First-principles data

Al3 In1 O6 (#148) by PBEsol → Debye temperature (elastic) 721.6 K